Computed values

| compound | symmetry | case | method | softest optical mode frequency at q = 0 (negative if unstable) [cm^-1] |
|---|---|---|---|---|
| CaZn2N2 | #164 | using the SrZn2N2 cell parameters | PBE | 107.6 |
| Cs2GeSnI6 | #83 | - | PET-OMat-S (machine-learned potential) | -114.5 |
| InGa5P4 | #160 | - | GFN1-xTB (tight binding) | 30.57 |
| Ge3S2Se | P-3m1 | - | PET-OMAD-S (machine-learned potential) | -86.89 |